Relaxed structures from a DFT study of these cases:
- a regular As-As bond with added S near the interface of Al2O3 on As-terminated In0.5Ga0.5As(001)
- a regular As-As bond near the interface of Al2O3 on As-terminated In0.5Ga0.5As(001)

They can include metastable forms and reference structures, such as a clean host or a free molecule. Learned potentials proposed many of the starting structures, and made any amorphous part.

A periodic cell (Al58As56Ga24H4In24O81S, charge +2), relaxed in r2SCAN:
248
Lattice="11.849 0 0 0 11.7451 0 -0.5169 -0.4714 31.2563" pbc="T T T"
As 0.921 0.701 0.248
As 4.141 4.717 0.214
As 7.972 2.078 0.254
As 8.161 7.742 0.254
As 10.635 4.832 0.396
H 5.235 5.752 0.424
As 0.653 6.496 0.457
As 9.626 9.714 0.635
As 3.57 9.463 0.722
In 5.925 8.78 1.505
In 11.801 2.757 1.56
In 5.73 2.954 1.643
Ga 8.539 0.022 1.734
Ga 2.633 11.542 1.714
Ga 2.582 5.708 1.861
Ga 9.019 5.94 1.873
In 11.709 8.61 1.856
As 4.123 1.356 3.023
As 10.071 1.422 3.103
As 7.371 4.444 3.079
As 4.114 7.281 3.065
As 7.283 10.211 3.229
As 1.404 4.129 3.287
As 1.356 10.152 3.315
As 10.148 7.312 3.502
In 5.65 -0.057 4.633
Ga 8.672 2.87 4.564
In 5.715 5.796 4.611
Ga 2.847 2.764 4.668
Ga 2.784 8.672 4.665
In 11.562 11.664 4.663
In 11.715 5.665 4.762
Ga 8.675 8.777 4.761
As 1.422 1.323 6.099
As 7.311 1.398 6.052
As 4.171 4.283 6.1
As 10.008 4.258 6.134
As 1.444 7.213 6.146
As 7.279 7.258 6.121
As 4.104 10.186 6.113
As 10.036 10.216 6.196
Ga 8.653 -0.053 7.571
In 5.763 2.834 7.598
In 11.668 2.8 7.557
Ga 2.796 5.741 7.568
Ga 8.66 5.77 7.578
In 5.702 8.732 7.589
In 11.661 8.687 7.595
Ga 2.747 11.621 7.606
As 4.131 1.367 9.046
As 10.052 1.359 9.022
As 1.399 4.305 9.003
As 4.138 7.21 9.02
As 10.023 7.236 9.048
As 7.297 10.217 9.023
As 7.32 4.319 9.078
As 1.399 10.155 9.078
In 5.739 -0.087 10.539
In 11.626 -0.109 10.512
Ga 8.722 2.828 10.483
Ga 2.766 2.866 10.474
In 11.618 5.721 10.486
In 5.699 5.782 10.543
Ga 2.775 8.642 10.486
Ga 8.636 8.736 10.483
As 1.367 1.439 11.907
As 1.39 7.17 11.931
As 4.173 10.089 11.927
As 7.361 1.407 11.977
As 10.068 4.23 11.99
As 4.107 4.301 12.009
As 7.294 7.263 11.982
As 9.984 10.2 11.957
Ga 2.77 -0.105 13.187
In 11.572 8.624 13.292
Ga 8.647 5.718 13.355
Ga 8.711 -0.024 13.484
In -0.177 2.816 13.539
In 5.801 2.898 13.451
Ga 2.692 5.723 13.478
In 5.739 8.698 13.551
As 1.235 10.317 14.534
As 4.176 1.26 14.661
As 10.066 7.085 14.769
As 4.011 7.223 14.937
As 7.432 10.195 14.95
As 7.315 4.42 14.985
As 10.091 1.398 15.095
As 1.397 4.242 15.09
Ga 2.533 8.896 15.972
In 5.794 -0.009 16.291
Ga 2.911 2.589 16.265
Ga 8.928 8.632 16.286
In -0.214 11.432 16.43
Ga 8.703 2.993 16.47
In 11.536 5.732 16.477
In 5.566 5.767 16.536
As 0.725 7.969 17.414
As 3.675 10.56 17.408
As 7.035 7.697 17.473
As 1.975 0.64 17.692
As 4.576 3.588 17.693
H 8.477 0.408 17.772
As 7.368 1.443 17.824
As 10.669 9.466 17.899
As 10.009 4.492 18.25
H 1.272 7.822 18.814
S 4.062 9.341 19.174
Al 3.043 3.975 19.427
O 9.608 -0.27 19.76
O 1.426 4.662 19.751
O 6.864 5.893 19.846
O 0.051 1.915 19.902
Al -0.126 3.715 19.87
Al 6.931 7.849 19.912
Al 8.626 5.717 19.971
Al 1.647 1.024 20.101
O 6.96 9.604 20.14
O 4.488 0.363 20.329
Al 7.454 1.739 20.301
O 8.793 7.471 20.422
Al 10.429 1.027 20.49
O 9.156 2.315 20.52
O 2.785 2.462 20.473
Al 8.305 10.67 20.539
O 3.836 5.153 20.572
Al 5.5 10.711 20.554
O 6.061 2.798 20.735
Al 4.48 1.948 20.831
O 7.082 0.144 20.948
Al 5.476 5.761 20.918
Al 2.138 5.826 21.063
O 5.482 7.52 21.136
O 1.192 -0.142 21.282
O 2.638 7.478 21.47
O 11.181 3.82 21.594
O 8.758 4.947 21.598
O 0.381 6.374 21.617
Al 9.857 8.236 21.677
O -0.29 8.885 21.858
O 9.13 9.859 21.89
Al 9.354 3.311 22.013
Al 4.137 8.335 22.029
O 4.759 10.036 22.091
O 10.55 0.74 22.27
O 6.251 5.128 22.432
Al 1.087 7.833 22.422
Al 0.683 10.388 22.378
O 4.365 2.674 22.526
Al 6.166 3.334 22.486
O 1.986 4.76 22.53
O 7.789 2.533 22.615
Al 0.18 4.978 22.645
Al 2.734 3.263 22.944
Al 7.943 5.891 22.927
O 9.306 7.149 23.005
O 1.953 9.382 23.057
Al 9.755 10.82 23.228
Al 11.427 1.838 23.359
O 1.267 2.411 23.379
Al 4.829 10.977 23.611
O 10.103 2.99 23.678
O 4.113 7.713 23.746
O 5.914 0.758 23.76
O 11.434 10.722 23.823
O 8.507 0.016 24.016
Al 7.506 1.469 24.009
O 1.228 7.294 24.131
O 3.563 0.51 24.167
O 6.119 3.156 24.325
O -0.389 5.146 24.341
O 7.11 7.048 24.251
O 8.325 4.838 24.387
O 6.165 10.02 24.414
Al 4.668 1.921 24.487
O 9.083 9.431 24.548
Al 8.826 7.707 24.637
Al 2.603 8.558 24.589
O 3.255 3.301 24.703
Al 5.414 7.192 24.803
Al 9.963 4.283 24.912
O 3.79 9.957 24.889
Al 7.751 10.452 24.992
O -0.056 1.381 25.051
Al 6.693 4.633 25.121
Al 1.505 2.348 25.287
O 5.133 5.488 25.305
Al -0.126 -0.323 25.414
Al 0.819 6.072 25.356
Al 3.039 -0.321 25.706
O 7.932 1.657 25.804
Al 3.638 4.623 25.871
O 2.478 5.877 25.973
O 9.598 6.947 25.965
Al 5.347 9.848 26.023
O 1.367 10.718 25.959
O 2.471 1.274 26.332
O 4.973 1.94 26.299
O 0.982 3.652 26.297
O 5.362 8.09 26.346
O 2.255 8.414 26.356
O 10.328 -0.005 26.505
O 9.88 3.442 26.458
Al 9.568 1.644 26.598
O 7.142 10.272 26.63
Al 6.595 2.31 26.771
O 6.838 4.075 26.765
O 4.423 11.083 26.934
O 0.309 6.673 26.966
Al 10.593 7.54 27.256
O 11.173 9.227 27.288
Al 1.161 9.529 27.369
O 3.545 3.829 27.49
Al 2.177 6.956 27.5
Al 3.532 2.009 27.569
Al 1.125 3.623 28.029
Al 10.652 10.799 28.017
Al 5.24 7.597 28.068
Al 9.717 3.688 28.304
O 3.868 6.501 28.264
Al 7.718 10.005 28.286
O 9.413 1.908 28.375
O 6.932 1.995 28.437
Al 6.782 4.819 28.363
O 6.62 6.556 28.444
O 8.426 8.446 28.371
O 0.497 11.098 28.409
O 1.881 2.103 28.668
O 11.371 4.092 28.709
O 1.719 5.267 28.724
O 1.796 8.411 28.703
Al 4.778 11.193 28.694
O 8.489 4.888 28.771
O 10.343 6.748 28.845
O 4.728 9.115 28.841
O 9.082 11.092 28.761
O 4.478 1.31 28.939
Al 3.647 4.87 29
Al 8.457 6.836 29.082
O 6.573 11.147 29.059
Al 8.041 0.792 29.217
O 5.457 4.074 29.246
Al -0.054 5.745 29.29
O 3.007 11 29.262
Al 1.581 0.427 29.383
Al 3.085 9.229 29.613
Al 5.706 2.33 29.705
H 9.517 9.441 30.459

A periodic cell (Al58As56Ga24H4In24O81S, charge +2), relaxed in r2SCAN:
248
Lattice="11.849 0 0 0 11.7451 0 -0.5169 -0.4714 31.2563" pbc="T T T"
As 0.906 0.7 0.216
As 4.129 4.702 0.226
As 7.963 2.058 0.276
As 8.104 7.724 0.252
As 10.608 4.79 0.406
H 5.235 5.719 0.462
As 0.629 6.46 0.513
As 3.45 9.335 0.648
As 9.579 9.681 0.652
In 5.784 8.711 1.541
In 11.771 2.711 1.564
Ga 2.613 11.444 1.622
In 5.695 2.904 1.68
Ga 8.498 -0.022 1.755
Ga 2.583 5.681 1.906
Ga 8.972 5.904 1.857
In 11.657 8.573 1.889
As 4.069 1.278 3.009
As 10.051 1.358 3.121
As 7.348 4.389 3.108
As 4.133 7.183 3.168
As 7.22 10.146 3.217
As 1.378 4.077 3.296
As 1.347 10.104 3.307
As 10.093 7.253 3.514
Ga 8.646 2.803 4.567
In 5.605 11.63 4.629
Ga 2.806 2.688 4.667
In 5.675 5.697 4.667
Ga 2.76 8.614 4.669
In 11.539 11.584 4.67
In 11.673 5.604 4.76
Ga 8.606 8.713 4.759
As 1.378 1.26 6.119
As 7.272 1.33 6.062
As 4.123 4.184 6.142
As 4.066 10.131 6.136
As 9.974 4.198 6.151
As 1.405 7.148 6.151
As 7.237 7.191 6.157
As 9.98 10.144 6.196
In 5.718 2.742 7.614
In 11.623 2.737 7.57
Ga 2.747 5.668 7.573
Ga 8.621 5.708 7.587
In 11.609 8.614 7.579
In 5.652 8.667 7.609
Ga 2.7 11.557 7.618
Ga 8.603 11.619 7.576
As 9.999 1.289 9.033
As 1.358 4.232 9.036
As 4.072 7.147 9.044
As 4.085 1.294 9.08
As 7.273 4.247 9.085
As 9.991 7.164 9.066
As 1.326 10.089 9.076
As 7.248 10.152 9.059
Ga 2.726 2.792 10.502
Ga 8.663 2.752 10.48
In 5.645 5.705 10.535
In 11.579 5.651 10.505
Ga 2.683 8.578 10.485
Ga 8.608 8.667 10.484
In 11.566 11.566 10.518
In 5.676 -0.159 10.575
As 1.306 1.358 11.933
As 4.044 10.041 11.933
As 7.307 1.357 12.006
As 10.016 4.144 11.997
As 4.063 4.244 12.041
As 1.318 7.113 11.979
As 7.261 7.185 11.966
As 9.94 10.132 11.994
Ga 2.676 -0.165 13.262
Ga 8.604 5.632 13.332
In 5.658 8.637 13.442
In 11.512 8.572 13.357
Ga 8.634 -0.108 13.489
In -0.219 2.745 13.547
In 5.749 2.84 13.491
Ga 2.652 5.677 13.496
As 4.143 1.181 14.693
As 1.2 10.189 14.68
As 9.96 7.014 14.809
As 4.016 7.182 14.92
As 7.218 10.189 14.885
As 7.292 4.379 15.015
As 10.027 1.332 15.114
As 1.348 4.182 15.1
Ga 8.51 8.486 16.086
Ga 2.769 8.97 16.063
Ga 2.876 2.527 16.252
In 5.548 -0.205 16.433
Ga 8.64 2.914 16.494
In 5.527 5.718 16.501
In 11.474 5.672 16.473
In -0.242 11.419 16.509
As 1.107 7.663 17.445
S 6.717 7.782 17.493
As 2.022 0.521 17.742
As 4.567 3.546 17.676
H 8.394 0.35 17.776
As 7.275 1.381 17.82
As 9.671 9.711 17.801
As 3.653 10.389 17.874
As 9.993 4.485 18.279
H 2.007 7.205 18.576
As -0.082 9.275 18.755
Al 3.072 3.984 19.418
O 9.868 -0.145 19.778
O 1.47 4.697 19.754
O 6.898 5.941 19.791
Al 6.961 7.878 19.812
O 0.114 2.035 19.928
Al -0.1 3.814 19.888
Al 8.651 5.743 19.975
O 6.964 9.661 20.031
Al 1.637 1.068 20.092
Al 7.527 1.792 20.265
Al 8.509 10.657 20.267
O 4.684 0.349 20.371
O 2.851 2.439 20.403
O 8.803 7.524 20.363
O 9.194 2.418 20.53
O 3.872 5.193 20.531
Al 10.511 1.187 20.552
O 6.109 2.803 20.738
Al 4.526 1.954 20.823
Al 5.827 10.878 20.76
O 7.34 0.156 20.924
Al 5.509 5.808 20.863
Al 2.189 5.876 21.04
O 5.481 7.585 21.001
O 1.205 -0.072 21.308
O 2.693 7.555 21.405
O 11.201 3.909 21.612
O 8.76 5.008 21.607
O 0.443 6.427 21.587
Al 9.871 8.277 21.662
O 9.177 9.915 21.775
O -0.27 8.918 21.883
Al 9.373 3.387 22.047
Al 4.203 8.362 22.01
O 4.851 10.06 22.057
O 10.564 0.867 22.312
O 6.255 5.185 22.39
Al 1.138 7.892 22.388
Al 0.7 10.441 22.389
O 4.37 2.732 22.497
Al 6.184 3.383 22.475
O 2.038 4.822 22.519
O 7.82 2.605 22.635
Al 0.227 5.053 22.652
Al 7.936 5.946 22.932
Al 2.767 3.334 22.989
O 9.321 7.188 22.973
O 1.995 9.438 23.027
Al 9.754 10.907 23.138
Al 11.442 1.938 23.41
O 1.286 2.498 23.413
Al 4.839 11.018 23.613
O 5.925 0.813 23.687
O 10.126 3.094 23.713
O 4.163 7.749 23.712
O 11.424 10.782 23.789
O 8.518 0.067 23.989
Al 7.517 1.518 24.004
O 1.293 7.337 24.085
O 3.587 0.551 24.162
O 7.128 7.135 24.202
O 6.126 3.198 24.31
O -0.356 5.226 24.34
O 8.32 4.906 24.402
O 6.192 10.098 24.408
Al 4.692 1.961 24.49
O 9.1 9.475 24.474
Al 8.853 7.759 24.609
Al 2.637 8.604 24.568
O 3.301 3.346 24.722
Al 5.447 7.228 24.797
Al 9.981 4.389 24.948
O 3.819 9.994 24.862
Al 7.793 10.497 24.977
O -0.037 1.423 25.072
Al 6.71 4.637 25.151
Al 1.521 2.384 25.317
O 5.171 5.528 25.307
Al 0.854 6.155 25.336
Al -0.132 -0.291 25.395
Al 3.057 -0.289 25.702
O 7.937 1.691 25.802
Al 3.669 4.671 25.895
O 9.625 6.98 25.931
O 1.377 10.751 25.91
O 2.5 5.915 25.964
Al 5.389 9.886 26.019
O 2.5 1.304 26.335
O 5.001 1.963 26.295
O 0.999 3.683 26.318
O 5.382 8.128 26.331
O 2.281 8.453 26.325
O 10.321 0.031 26.487
O 9.883 3.499 26.472
Al 9.579 1.692 26.598
O 7.191 10.281 26.613
Al 6.612 2.321 26.807
O 6.843 4.087 26.787
O 0.328 6.745 26.924
O 4.454 11.116 26.911
Al 10.6 7.574 27.256
O 11.178 9.268 27.264
Al 1.171 9.566 27.336
O 3.573 3.868 27.502
Al 2.179 6.999 27.5
Al 3.547 2.046 27.584
Al 1.133 3.663 28.047
Al 10.67 10.84 28.005
Al 5.246 7.632 28.061
Al 9.728 3.715 28.333
O 3.876 6.533 28.256
O 8.472 8.456 28.349
Al 7.755 10.018 28.278
O 9.428 1.933 28.373
Al 6.789 4.853 28.38
O 6.628 6.591 28.426
O 0.52 11.145 28.36
O 6.953 2.024 28.47
O 1.903 2.142 28.669
O -0.466 4.112 28.734
O 1.716 5.316 28.728
O 1.804 8.46 28.665
Al 4.797 11.217 28.68
O 8.498 4.923 28.777
O 10.374 6.763 28.842
O 4.737 9.161 28.814
O 9.106 11.111 28.764
O 4.507 1.339 28.932
Al 3.659 4.908 29.02
O 6.597 11.162 29.03
Al 8.475 6.859 29.101
Al 8.053 0.801 29.237
O 3.02 11.046 29.226
O 5.471 4.107 29.269
Al 1.59 0.459 29.372
Al -0.052 5.754 29.357
Al 3.087 9.279 29.599
Al 5.716 2.359 29.737
H 9.493 9.422 30.484

A periodic cell (Al58As56Ga24H4In24O81S, charge +2), relaxed in r2SCAN:
248
Lattice="11.849 0 0 0 11.7451 0 -0.5169 -0.4714 31.2563" pbc="T T T"
As 7.96 2.094 0.214
As 4.125 4.717 0.171
As 0.602 6.525 0.223
As 8.298 7.796 0.201
As 0.934 0.708 0.281
As 10.628 4.822 0.301
H 5.207 5.764 0.378
As 9.724 9.795 0.603
As 3.745 9.503 0.935
In 6.214 8.896 1.401
In -0.02 2.822 1.536
In 5.701 2.977 1.585
Ga 8.587 0.094 1.714
Ga 2.462 5.768 1.662
Ga 9.09 5.944 1.831
In 11.753 8.572 1.784
Ga 2.566 11.619 1.849
As 3.874 7.603 2.653
As 4.147 1.402 3.038
As 7.377 4.482 2.981
As 10.08 1.52 3.074
As 1.428 4.23 3.232
As 7.37 10.299 3.24
As 1.258 10.193 3.324
As 10.177 7.341 3.462
In 5.674 -0.017 4.643
Ga 2.86 2.855 4.622
Ga 8.669 2.932 4.555
In 5.875 5.839 4.62
Ga 2.726 8.763 4.628
In 11.533 0.043 4.676
Ga 8.756 8.846 4.744
In 11.727 5.705 4.756
As 7.327 1.454 6.041
As 4.181 4.409 6.024
As 1.449 1.41 6.068
As 10.017 4.303 6.118
As 1.463 7.26 6.117
As 7.322 7.379 6.116
As 4.116 10.206 6.076
As 10.072 10.283 6.203
Ga 2.766 -0.078 7.563
Ga 8.667 0.001 7.587
In 11.675 2.85 7.568
In 5.766 2.917 7.561
Ga 2.805 5.813 7.572
Ga 8.679 5.821 7.569
In 11.7 8.743 7.598
In 5.701 8.796 7.621
As 4.153 1.403 8.989
As 10.069 1.403 9.033
As 1.419 4.351 8.999
As 4.146 7.254 9.035
As 10.047 7.284 9.02
As 7.326 10.265 9.037
As 7.331 4.376 9.051
As 1.43 10.219 9.058
Ga 2.774 2.858 10.45
In 11.653 -0.073 10.525
In 5.751 -0.031 10.543
Ga 8.722 2.885 10.482
In 11.619 5.769 10.492
Ga 2.774 8.695 10.503
Ga 8.685 8.774 10.502
In 5.704 5.805 10.553
As 1.394 1.452 11.932
As 1.364 7.231 11.935
As 4.194 10.129 11.924
As 7.371 1.467 11.973
As 4.126 4.263 11.966
As 10.08 4.267 11.993
As 7.323 7.285 11.959
As 10.059 10.215 11.984
Ga 2.803 -0.094 13.241
Ga 8.752 0.024 13.446
Ga 2.655 5.67 13.369
Ga 8.66 5.755 13.37
In -0.218 8.691 13.441
In 5.79 2.893 13.51
In 5.763 8.708 13.531
In -0.179 2.83 13.56
As 4.109 1.328 14.745
As 1.393 10.316 14.706
As 4.038 7.073 14.777
As 9.983 7.167 14.833
As 7.411 10.316 14.873
As 7.33 4.442 15.01
As 10.131 1.366 15.106
As 1.378 4.302 15.07
Ga 2.726 8.741 15.997
In 5.711 0.022 16.322
Ga 8.811 8.802 16.284
Ga 2.745 2.606 16.385
Ga 8.726 2.973 16.445
In 5.505 5.713 16.525
In 11.509 5.787 16.466
In -0.057 -0.192 16.594
As 4.724 9.509 17.347
As 0.763 7.982 17.415
As 6.663 7.908 17.463
H 8.447 0.376 17.749
As 4.529 3.56 17.732
As 2.142 0.655 17.75
As 7.363 1.437 17.8
As 10.675 9.493 17.888
As 10 4.502 18.244
H 1.216 7.769 18.841
S 3.867 9.436 19.346
Al 3.001 3.969 19.465
O 9.566 -0.288 19.755
O 1.394 4.666 19.793
O 6.848 5.884 19.82
Al -0.163 3.721 19.89
Al 6.877 7.831 19.941
O -0.006 1.929 19.975
Al 8.608 5.695 19.971
Al 1.595 1.04 20.091
O 6.9 9.595 20.153
Al 7.434 1.726 20.262
O 4.479 0.391 20.386
O 8.757 7.466 20.387
Al 10.388 1.008 20.489
O 9.127 2.303 20.53
Al 8.258 10.657 20.533
O 3.817 5.147 20.607
Al 5.446 10.712 20.579
O 2.742 2.518 20.683
O 6.078 2.818 20.738
Al 4.489 1.982 20.829
O 7.06 0.145 20.949
Al 5.478 5.713 20.923
Al 2.114 5.817 21.109
O 5.518 7.459 21.221
O 1.147 -0.139 21.287
O 2.609 7.466 21.525
O 11.145 3.835 21.618
O 8.728 4.925 21.593
O 0.359 6.358 21.684
Al 9.821 8.227 21.655
O -0.323 8.869 21.859
O 9.089 9.844 21.886
Al 9.339 3.296 22.02
Al 4.141 8.296 22.029
O 4.727 10.009 22.117
O 10.494 0.696 22.276
Al 0.659 10.374 22.366
Al 6.178 3.301 22.506
O 6.247 5.092 22.453
Al 1.045 7.824 22.469
O 4.412 2.634 22.557
O 1.978 4.733 22.561
O 7.791 2.512 22.65
Al 0.179 4.944 22.692
Al 2.702 3.166 22.766
Al 7.921 5.856 22.924
O 9.244 7.138 22.98
O 1.908 9.375 23.092
Al 9.746 10.837 23.186
Al 11.416 1.794 23.339
O 1.242 2.368 23.325
Al 4.807 10.95 23.622
O 10.104 2.953 23.686
O 5.905 0.715 23.789
O 4.074 7.699 23.773
O 11.405 10.69 23.821
O 8.487 -0.026 24.021
Al 7.498 1.431 24.016
O 3.542 0.468 24.174
O 1.15 7.32 24.207
O 7.081 6.974 24.316
O 6.117 3.128 24.358
O 8.321 4.81 24.386
O -0.405 5.123 24.392
O 6.131 9.964 24.421
Al 4.641 1.9 24.457
Al 8.811 7.667 24.628
Al 2.566 8.547 24.611
O 9.057 9.384 24.567
O 3.21 3.235 24.654
Al 5.371 7.164 24.822
Al 9.947 4.242 24.915
O 3.769 9.928 24.923
O -0.033 1.335 25.02
Al 7.724 10.404 24.967
Al 6.662 4.647 25.099
Al 1.532 2.313 25.233
O 5.068 5.457 25.3
Al -0.121 -0.357 25.399
Al 0.729 6.102 25.433
Al 3.015 -0.357 25.719
O 7.947 1.63 25.799
Al 3.56 4.571 25.814
O 9.66 6.931 25.926
O 2.405 5.837 25.994
Al 5.322 9.821 26.033
O 1.351 10.659 25.979
O 2.454 1.227 26.337
O 4.967 1.859 26.28
O 0.991 3.565 26.305
O 5.341 8.065 26.378
O 2.24 8.362 26.401
O 10.375 0.002 26.537
O 9.864 3.418 26.47
Al 9.571 1.627 26.599
O 7.124 10.257 26.62
Al 6.585 2.296 26.713
O 6.815 4.067 26.744
O 4.368 10.992 27.009
O 0.259 6.629 27.153
Al 10.373 7.659 27.331
O 11.184 9.237 27.347
O 3.569 3.767 27.441
Al 1.17 9.483 27.41
Al 3.553 1.951 27.537
Al 2.218 6.906 27.524
Al 1.132 3.534 28.028
Al 10.715 10.833 28.047
Al 5.232 7.558 28.086
O 8.552 8.387 28.191
Al 7.772 9.961 28.233
Al 9.714 3.661 28.315
Al 6.766 4.791 28.34
O 3.887 6.444 28.266
O 6.924 1.926 28.379
O 9.419 1.876 28.389
O 6.633 6.544 28.458
O 0.573 11.06 28.465
O 1.918 2.046 28.7
O -0.471 4.082 28.655
O 1.77 5.183 28.682
Al 4.791 11.122 28.749
O 8.462 4.845 28.765
O 10.26 6.711 28.842
O 1.829 8.362 28.767
O 9.107 11.056 28.753
O 4.479 1.243 28.934
Al -0.027 5.808 28.947
Al 3.645 4.793 28.951
O 4.734 9.025 28.952
Al 8.44 6.791 29.051
O 6.602 11.05 29.069
Al 8.048 0.757 29.188
O 5.458 4.023 29.223
Al 1.649 0.388 29.451
O 3.071 10.917 29.477
Al 5.719 2.279 29.653
Al 3.102 9.13 29.715
H 9.617 9.509 30.426

A periodic cell (Al58As56Ga24H4In24O81S, charge +1, net moment 1 μB), relaxed in r2SCAN:
248
Lattice="11.849 0 0 0 11.7451 0 -0.5169 -0.4714 31.2563" pbc="T T T"
As 0.91 0.714 0.231
As 4.137 4.705 0.221
As 7.962 2.077 0.268
As 8.114 7.734 0.266
As 10.636 4.821 0.41
H 5.244 5.725 0.433
As 0.658 6.487 0.509
As 3.459 9.337 0.643
As 9.599 9.692 0.646
In 5.789 8.711 1.545
In 11.795 2.741 1.558
Ga 2.639 11.452 1.601
Ga 8.52 -0.005 1.743
In 5.717 2.923 1.681
Ga 2.612 5.703 1.904
Ga 8.998 5.925 1.863
In 11.686 8.597 1.884
As 4.098 1.288 3
As 10.08 1.373 3.104
As 7.379 4.401 3.106
As 4.181 7.177 3.169
As 7.25 10.159 3.2
As 1.412 4.095 3.289
As 1.389 10.115 3.3
As 10.13 7.273 3.513
Ga 8.682 2.815 4.555
In 5.65 11.649 4.618
In 11.579 11.602 4.648
Ga 2.844 2.705 4.655
In 5.705 5.701 4.672
Ga 2.805 8.619 4.652
Ga 8.643 8.738 4.75
In 11.714 5.624 4.756
As 1.416 1.273 6.101
As 7.319 1.343 6.056
As 4.163 4.184 6.142
As 10.016 4.209 6.134
As 1.454 7.163 6.143
As 7.279 7.208 6.137
As 4.123 10.13 6.113
As 10.033 10.164 6.182
Ga 8.664 -0.104 7.567
In 5.761 2.752 7.608
In 11.668 2.754 7.557
Ga 2.791 5.679 7.566
Ga 8.665 5.731 7.558
In 11.662 8.635 7.572
In 5.71 8.68 7.606
Ga 2.753 11.559 7.574
As 4.136 1.27 9.043
As 10.056 1.311 9.036
As 1.404 4.242 9.027
As 4.129 7.154 9.035
As 10.035 7.181 9.035
As 7.327 10.159 9.045
As 7.326 4.27 9.057
As 1.405 10.105 9.055
In 5.745 -0.154 10.539
Ga 2.774 2.763 10.452
Ga 8.714 2.799 10.467
In 5.702 5.711 10.526
In 11.613 5.678 10.478
Ga 2.761 8.601 10.479
Ga 8.685 8.68 10.488
In 11.65 11.583 10.493
As 1.384 1.358 11.935
As 1.353 7.152 11.93
As 4.175 10.033 11.937
As 7.349 1.381 11.962
As 4.124 4.18 11.974
As 10.068 4.187 11.991
As 7.312 7.199 11.956
As 10.062 10.136 11.977
Ga 2.797 -0.169 13.229
Ga 2.663 5.617 13.335
Ga 8.659 5.682 13.347
Ga 8.739 -0.053 13.391
In -0.22 8.614 13.424
In -0.184 2.756 13.522
In 5.795 2.82 13.501
In 5.76 8.63 13.51
As 1.412 10.229 14.718
As 4.128 1.222 14.761
As 4.032 7.014 14.77
As 9.981 7.096 14.824
As 7.437 10.235 14.844
As 1.354 4.269 15.019
As 7.335 4.382 14.998
As 10.074 1.333 15.058
Ga 2.74 8.661 16.015
In 5.812 -0.038 16.3
Ga 2.828 2.685 16.251
Ga 8.807 8.718 16.272
In -0.233 11.409 16.441
Ga 8.712 2.939 16.459
In 5.527 5.681 16.481
In 11.507 5.738 16.461
As 4.746 9.481 17.319
As 0.763 7.924 17.436
As 6.661 7.87 17.462
As 1.717 0.962 17.646
As 4.551 3.558 17.698
H 8.469 0.385 17.817
As 7.364 1.424 17.842
As 10.662 9.422 17.898
As 9.999 4.493 18.254
H 1.19 7.71 18.87
S 3.868 9.551 19.306
Al 3.02 4.003 19.416
O 9.608 -0.255 19.77
O 1.413 4.698 19.754
O 6.877 5.911 19.809
Al -0.141 3.753 19.886
Al 6.907 7.868 19.931
O 0.025 1.959 19.968
Al 8.631 5.725 19.983
Al 1.632 1.074 20.106
O 6.93 9.638 20.119
Al 7.439 1.77 20.322
O 4.49 0.432 20.404
O 8.777 7.502 20.39
Al 10.412 1.049 20.51
O 9.142 2.34 20.536
O 2.767 2.508 20.491
Al 8.288 10.694 20.535
O 3.836 5.18 20.556
Al 5.483 10.766 20.58
O 6.061 2.852 20.743
Al 4.468 2.025 20.846
Al 5.492 5.757 20.896
O 7.078 0.17 20.961
Al 2.138 5.857 21.062
O 5.523 7.511 21.161
O 1.178 -0.12 21.262
O 2.643 7.508 21.464
O 11.161 3.876 21.606
O 8.747 4.975 21.61
O 0.379 6.412 21.605
Al 9.842 8.266 21.664
O -0.307 8.917 21.842
O 9.105 9.881 21.889
Al 9.346 3.34 22.029
Al 4.163 8.347 22.003
O 4.762 10.055 22.105
O 10.535 0.763 22.286
O 6.252 5.15 22.426
Al 1.085 7.875 22.404
Al 0.661 10.424 22.371
O 4.359 2.737 22.536
Al 6.163 3.364 22.505
O 1.98 4.799 22.531
O 7.782 2.557 22.627
Al 0.173 5.026 22.648
Al 7.926 5.92 22.938
Al 2.722 3.303 22.957
O 9.286 7.183 22.993
O 1.934 9.422 23.045
Al 9.735 10.841 23.235
Al 11.418 1.866 23.37
O 1.255 2.449 23.38
Al 4.819 11.011 23.618
O 10.097 3.018 23.692
O 4.111 7.742 23.73
O 5.899 0.797 23.762
O 11.416 10.741 23.822
O 8.493 0.045 24.026
Al 7.492 1.498 24.028
O 1.227 7.324 24.105
O 3.552 0.547 24.168
O 6.117 3.187 24.337
O -0.401 5.185 24.341
O 7.099 7.074 24.251
O 8.317 4.867 24.395
O 6.16 10.061 24.421
Al 4.657 1.956 24.503
O 9.071 9.458 24.542
Al 8.817 7.735 24.637
Al 2.599 8.593 24.571
O 3.242 3.33 24.713
Al 5.399 7.214 24.799
Al 9.96 4.314 24.928
O 3.782 9.989 24.881
O -0.053 1.397 25.049
Al 7.745 10.479 25.006
Al 6.689 4.66 25.14
Al 1.497 2.372 25.296
O 5.124 5.51 25.306
Al 0.81 6.125 25.342
Al -0.141 -0.302 25.416
Al 3.032 -0.291 25.708
O 7.911 1.681 25.822
Al 3.625 4.654 25.884
O 1.361 10.746 25.943
O 2.462 5.902 25.965
O 9.586 6.974 25.964
Al 5.34 9.871 26.026
O 2.467 1.302 26.339
O 4.961 1.985 26.31
O 0.961 3.67 26.302
O 5.347 8.111 26.336
O 2.246 8.441 26.332
O 10.308 0.025 26.502
O 9.865 3.467 26.471
Al 9.547 1.671 26.617
O 7.14 10.272 26.638
Al 6.581 2.34 26.798
O 6.832 4.105 26.78
O 0.296 6.724 26.935
O 4.433 11.127 26.914
Al 10.58 7.563 27.268
O 11.155 9.257 27.277
Al 1.148 9.557 27.351
O 3.523 3.863 27.501
Al 2.151 6.989 27.497
Al 3.514 2.042 27.588
Al 1.111 3.659 28.033
Al 10.639 10.825 28.018
Al 5.22 7.627 28.065
Al 9.705 3.71 28.329
O 3.849 6.529 28.258
Al 7.715 10.018 28.299
O 9.4 1.93 28.389
Al 6.77 4.857 28.376
O 6.605 6.593 28.441
O 8.44 8.462 28.378
O 0.484 11.133 28.383
O 6.922 2.026 28.46
O 1.87 2.138 28.668
O 11.36 4.11 28.723
O 1.693 5.307 28.729
O 1.783 8.451 28.674
Al 4.77 11.223 28.682
O 8.478 4.918 28.782
O 4.716 9.162 28.805
O 9.071 11.113 28.765
O 4.476 1.343 28.942
O 10.35 6.763 28.858
Al 3.63 4.905 29.015
Al 8.455 6.86 29.116
O 6.566 11.17 29.052
Al 8.022 0.806 29.237
O 5.446 4.106 29.25
O 2.991 11.044 29.214
Al 1.562 0.457 29.374
Al -0.074 5.748 29.361
Al 3.069 9.279 29.599
Al 5.692 2.364 29.732
H 9.514 9.415 30.475
